[HSE06 + spin-orbit coupling] ordered Cd0.5Zn0.5Se in P3m1, p-type carriers: Seebeck coefficient (1e+18 cm⁻³ doping, 300 K) = 418 μV K⁻¹, Seebeck coefficient (1e+19 cm⁻³ doping, 300 K) = 232 μV K⁻¹, Seebeck coefficient (1e+20 cm⁻³ doping, 300 K) = 108 μV K⁻¹, Seebeck coefficient (1e+21 cm⁻³ doping, 300 K) = 41 μV K⁻¹